rutile TiO2 with 2 Ga for Ti and 1 O vacancy in 8 formula units, lowest arrangement found, (101) film clamped to the lattice of MoO2, space group P1 by DFT-PBEsol (remark: not checked against measurements; for one orientation of the dopants) -> lowest zone-center optical phonon (23-atom cell, no LO-TO splitting) 71 cm-1, highest zone-center optical phonon (23-atom cell, no LO-TO splitting) 834 cm-1
yttrium- and tantalum-doped TiO2 anatase (1 Y and 1 Ta in place of titanium in 16 formula units), lowest arrangement found, stress-free, space group P1 by DFT-PBEsol (remark: not checked against measurements) -> lowest zone-center optical phonon (48-atom cell, no LO-TO splitting) 56 cm-1, highest zone-center optical phonon (48-atom cell, no LO-TO splitting) 856 cm-1
rutile TiO2 with 1 Ti replaced by Er and 1 O by F in a supercell of 8 formula units, lowest arrangement found, stress-free, space group Cm by DFT-PBEsol (remark: not checked against measurements) -> lowest zone-center optical phonon (24-atom cell, no LO-TO splitting) 44 cm-1, highest zone-center optical phonon (24-atom cell, no LO-TO splitting) 806 cm-1
periodic stack of TiO2 and GeO2 (001) layers sharing one rutile lattice, 5 and 1 cation planes in turn, stress-free, space group C2/m by DFT-PBEsol (remark: not checked against measurements) -> lowest zone-center optical phonon (36-atom cell, no LO-TO splitting) 53 cm-1, highest zone-center optical phonon (36-atom cell, no LO-TO splitting) 797 cm-1
TiO2 in the rutile structure with Al on 1 of the Ti sites and H on 1 of the interstitial sites in 8 formula units, lowest arrangement found, (110) film at +2% biaxial strain, space group P1 by DFT-PBEsol (remark: not checked against measurements) -> lowest zone-center optical phonon (25-atom cell, no LO-TO splitting) 65 cm-1, highest zone-center optical phonon (25-atom cell, no LO-TO splitting) 3263 cm-1
perovskite LaAlO3, (001) film at -3% biaxial strain, space group I4/mcm by DFT-PBEsol (remark: not checked against measurements) -> lowest zone-center optical phonon (20-atom cell, no LO-TO splitting) 94 cm-1, highest zone-center optical phonon (20-atom cell, no LO-TO splitting) 796 cm-1
perovskite polymorph of BaZrO3, (001) film at +3% biaxial strain, space group Ima2 by DFT-PBEsol (remark: not checked against measurements) -> lowest zone-center optical phonon (20-atom cell, no LO-TO splitting) 31 cm-1, highest zone-center optical phonon (20-atom cell, no LO-TO splitting) 758 cm-1
anatase polymorph of TiO2 with 2 O-site vacancies and substitution of 2 Ti by Mg per 8 formula units, lowest arrangement found, stress-free, space group P21 by DFT-PBEsol (remark: not checked against measurements; the anatase cell is probably only metastable; the anatase cell is partly reconstructed) -> lowest zone-center optical phonon (22-atom cell, no LO-TO splitting) 76 cm-1, highest zone-center optical phonon (22-atom cell, no LO-TO splitting) 947 cm-1
rocksalt MgO, stress-free, space group Fm-3m by DFT-PBEsol (remark: not checked against measurements) -> lowest zone-center optical phonon (16-atom cell, no LO-TO splitting) 273 cm-1, highest zone-center optical phonon (16-atom cell, no LO-TO splitting) 560 cm-1
perovskite polymorph of PbTiO3, (001) film at +1% biaxial strain, space group Amm2 by DFT-PBEsol (remark: not checked against measurements) -> lowest zone-center optical phonon (20-atom cell, no LO-TO splitting) 23 cm-1, highest zone-center optical phonon (20-atom cell, no LO-TO splitting) 788 cm-1
anatase-type TiO2, (100) film at -1% biaxial strain, space group Imma by DFT-PBEsol (remark: not checked against measurements) -> lowest zone-center optical phonon (24-atom cell, no LO-TO splitting) 60 cm-1, highest zone-center optical phonon (24-atom cell, no LO-TO splitting) 818 cm-1
TiO2 in the rutile structure with La on 1 of the Ti sites and H on 1 of the interstitial sites in 8 formula units, lowest arrangement found, stress-free, space group P1 by DFT-PBEsol (remark: not checked against measurements; the rutile cell is partly reconstructed) -> lowest zone-center optical phonon (25-atom cell, no LO-TO splitting) 86 cm-1, highest zone-center optical phonon (25-atom cell, no LO-TO splitting) 3541 cm-1
anatase TiO2 with 1 Ba for Ti and 1 O vacancy in 16 formula units, lowest arrangement found, stress-free, space group P1 by DFT-PBEsol (remark: not checked against measurements; the anatase cell is partly reconstructed) -> lowest zone-center optical phonon (47-atom cell, no LO-TO splitting) 46 cm-1, highest zone-center optical phonon (47-atom cell, no LO-TO splitting) 887 cm-1
perovskite-phase SrHfO3 with 2 niobium substituted for hafnium and 1 strontium vacancy for every 8 formula units, lowest arrangement found, stress-free, space group P1 by DFT-PBEsol (remark: not checked against measurements) -> lowest zone-center optical phonon (39-atom cell, no LO-TO splitting) 67 cm-1, highest zone-center optical phonon (39-atom cell, no LO-TO splitting) 841 cm-1
perovskite-phase SrTiO3 with 2 scandium substituted for titanium and 1 oxygen vacancy for every 8 formula units, lowest arrangement found, stress-free, space group P1 by DFT-PBEsol (remark: not checked against measurements) -> lowest zone-center optical phonon (39-atom cell, no LO-TO splitting) 35 cm-1, highest zone-center optical phonon (39-atom cell, no LO-TO splitting) 844 cm-1
anatase-phase TiO2 with 2 Ti replaced by Y and 2 O replaced by F in a cell of 8 formula units, lowest arrangement found, stress-free, space group P-1 by DFT-PBEsol (remark: not checked against measurements; the anatase cell is partly reconstructed) -> lowest zone-center optical phonon (24-atom cell, no LO-TO splitting) 52 cm-1, highest zone-center optical phonon (24-atom cell, no LO-TO splitting) 829 cm-1